Computed values

Compound & Method & Result \\
\hline
gallium diffusion via O–Si⁴⁺–O around site 18 in SiO2/Si(110) interface model E with net charge +1 (∠Si–O–Si = 146° and 124°) & HSE06 & formation energy relative to the equally charged host, with the atom's chemical potential taken in crystalline Si 2.32 eV \\
H hop along Si(0)-Si(+1)-O at total charge +1 (thick Si(001)/SiO2 interface, model H, entry #29, r(Si-Si) = 2.36 Å, θ(Si-O-Si) = 145°) & r2SCAN (VASP, on a learned potential's structure, mesh: 2) & formation energy relative to the equally charged host, with the atom's chemical potential taken in crystalline Si -1.18 eV \\
F hopping along Si³⁺-O-Si³⁺ at a Si(110)/SiO2 interface, model D (across 13: Si-O-Si 137°) with charge +1 & HSE06 & formation energy relative to the equally charged host, with the atom's chemical potential taken in crystalline Si -2.49 eV; E_final − E_initial for the jump 0.280 eV; E_mig 3.47 eV \\
O migration along the Si⁰-Si¹⁺-O path at the Si(111)/SiO2 interface (model E, entry 21: Si-Si bond length 2.38 Å, Si-O-Si bond angle 127°) under -1.5% strain in the +1 charge state & HSE06 & formation energy relative to the equally charged host, with the atom's chemical potential taken in crystalline Si -0.91 eV; E_final − E_initial for the jump 5.22 eV; E_mig 5.22 eV \\